Simulation summary

Pbca HfO2(001) on Pnna GeAsSe(001) by r2SCAN+rVV10 with HSE06 band edges => valence band offset Ev(HfO2) − Ev(GeAsSe) -1.91 eV, conduction band offset Ec(HfO2) − Ec(GeAsSe) 1.82 eV
tetragonal YSi2(001)/cubic YPd3(100) junction by r2SCAN+rVV10 => ideal work of separation (W_sep) 4.74 J m-2, closest atomic contact across the interface 2.36 angstrom, contact potential Vc -0.199 eV
monolayer WSSe (S side down)/PtTe by r2SCAN+rVV10 with HSE06 band edges (remark: this method failed a lab check: a barrier's change between two contacts, against spectra) => electron injection barrier 0.819 eV, hole injection barrier 1.11 eV
cubic Al(111)/cubic Pt(111) junction, fit 2 by r2SCAN+rVV10 => ideal work of separation (W_sep) 4.64 J m-2, closest atomic contact across the interface 2.36 angstrom, contact potential Vc -1.79 eV
Fm-3m Ag(100) on I-42d CuInTe2(001), fit 3 by r2SCAN+rVV10 with HSE06 band edges (remark: this method failed a lab check: a barrier's change between two metals on one substrate) => electron injection barrier 0.597 eV, hole injection barrier 0.234 eV
GaSrGe (P63/mmc, hexagonal) by r²SCAN => −ΔE for reaction with Mg(s) 0.40 eV per Mg atom, first-step mass gain due to Mg uptake 7.0 %
I4/mcm V5Si3(110) on Pnma Co2Si(101) by r2SCAN+rVV10 => ideal work of separation (W_sep) 5.15 J m-2, closest atomic contact across the interface 2.23 angstrom, contact potential Vc -0.763 eV
Fm-3m Cu(111) on C2/c SnNb2O6(001) by r2SCAN+rVV10 with HSE06 band edges (remark: this method failed a lab check: a barrier's change between two metals on one substrate) => electron injection barrier 0.568 eV, hole injection barrier 1.91 eV
PbHfO3/BaSn0.5Ge0.5O3 heterojunction, (001) orientation, at the in-plane lattice constant of PbHf0.25Sn0.75O3 by a dielectric-dependent hybrid + SOC => valence band offset Ev(PbHfO3) − Ev(BaSn0.5Ge0.5O3) 0.863 eV, calculated band gap Eg of PbHfO3 3.57 eV, calculated band gap Eg of BaSn0.5Ge0.5O3 1.74 eV
CaI2·2H2O (C2/m, monoclinic) by r2SCAN+rVV10 => formation energy from the elements -1.35 eV/atom
Pbcn MgTe2O5(010) on I4/mcm BaTe2(100) by r2SCAN+rVV10 with HSE06 band edges => valence band offset Ev(MgTe2O5) − Ev(BaTe2) -2.06 eV, conduction band offset Ec(MgTe2O5) − Ec(BaTe2) 0.130 eV
P4/nmm LaOF(101) on R-3c Al2O3(0001) by r2SCAN+rVV10 => ideal work of separation (W_sep) 1.63 J m-2, closest atomic contact across the interface 1.78 angstrom, dipole-induced potential shift at the interface -0.779 eV